Simulation summary

cubic cesium potassium gold chloride (CsK₃AuCl₃) (Pm-3m, No. 221), (111) in-plane biaxial strain of +1.5% by HISS+SOC -> calculated band-gap energy 4.35 eV
trigonal Ga₂In₄Sb₅As (P3m1, No. 156) by DFT (r2SCAN) -> calculated band-gap energy 0.00 eV
Ni2Te (P63/mmc) by hybrid DFT (HSE06) -> calculated band-gap energy 0.00 eV
triclinic Cu-Al compound CuAl₇ (P-1, No. 2), with the lattice vectors of AgAl₇ by SCAN -> calculated band-gap energy 0.00 eV
hexagonal ordered Si₀.₅Ge₀.₅ (P-6m2, No. 187) by DFT (r2SCAN) -> calculated band-gap energy 0.36 eV [measured: Si0.5Ge0.5 (alloy, amorphous): optical gap = 1.45 eV (film, hydrogenated a-Si,Ge:H, about 50 at.% Ge, glow discharge, Tauc plot)]
Sn3GeSe4 (Pm), -1.5% uniaxial strain along [010] by DD-RSH-CAM -> calculated band-gap energy 0.83 eV
cubic AlVO₄ (aluminium orthovanadate) (F-43m, No. 216), under 4.5 GPa pressure by SCAN+rVV10 -> calculated band-gap energy 3.87 eV
monoclinic cobalt silicide (Co₅Si) (P2/m, No. 10) by PBEsol+SOC -> calculated band-gap energy 0.00 eV
Ba2LaRuO6 (R-3), +2% uniaxial strain along [11-20] by DFT (PBEsol) (remark: not the ground state; doubtful: the gap is so narrow that the bands may be crossed or inverted) -> calculated band-gap energy 0.11 eV
SnGeSi4 (P3m1) by hybrid DFT (HSE06) -> calculated band-gap energy 0.66 eV
rhombohedral thallium vanadium fluoride (TlVF₆) (R-3m, No. 166) by DD-RSH-CAM -> calculated band-gap energy 5.37 eV
orthorhombic gallium aluminum indium phosphide (Ga₂AlInP₄) (Amm2, No. 38) by r2SCANh -> calculated band-gap energy 1.97 eV
tetragonal potassium sodium lithium telluride (K₂NaLiTe₂) (P-4m2, No. 115) by DFT (r2SCAN) -> calculated band-gap energy 2.86 eV
TiNiP (P63/mmc) by DFT (r2SCAN) -> calculated band-gap energy 0.00 eV
CdCN2 (R-3m), +0.8% biaxial strain in the (11-20) plane by DFT (PBEsol) -> calculated band-gap energy 2.21 eV
trigonal YLaCN₂O₂ (P3m1, No. 156), under 15 GPa pressure by DFT (r2SCAN) -> calculated band-gap energy 4.32 eV
rhombohedral beryllium zinc selenide (BeZnSe₂) (R3m, No. 160), uniaxially strained by +3% along [0001] by LC-ωPBE -> calculated band-gap energy 7.88 eV
rhombohedral ordered Ga₀.₅Al₀.₅N (R3m, No. 160), uniaxially strained by +0.5% along [11-20] by DFT-LDA -> calculated band-gap energy 2.81 eV
orthorhombic AlGaB₂Sb₄ (Pmm2, No. 25), (001) in-plane biaxial strain of +3% by hybrid DFT (HSE06) -> calculated band-gap energy 0.47 eV
Hg3Zn2Se5 (Imm2) by AM05 -> calculated band-gap energy 0.00 eV
tetragonal Pt-Cu-Zn compound PtCu₂Zn₃ (P4/mmm, No. 123) by DFT (r2SCAN) -> calculated band-gap energy 0.00 eV
monoclinic ZnBe₃SeTe₃ (Pm, No. 6) by BEEF-vdW -> calculated band-gap energy 1.61 eV
rhombohedral Sc₂SbS (R-3m, No. 166) by AM05 -> calculated band-gap energy 0.00 eV
tetragonal tantalum tungsten vanadium germanide (TaW₃V₄Ge₄) (I4mm, No. 107) by DFT (PBEsol) -> calculated band-gap energy 0.00 eV